First-principles data

Compound; Method; Longitudinal sound speed in the polycrystalline material [km s⁻¹]; Isotropic aggregate VS [km s⁻¹]; Debye temperature derived from elastic moduli [K]; experiment
awaruite (FeNi₃); PET-OMat-S (machine-learned potential); 5.739; 3.298; 490.3; FeNi3 (phase not stated): Debye temperature 400 K (calorimetric, approximate value, specific heat)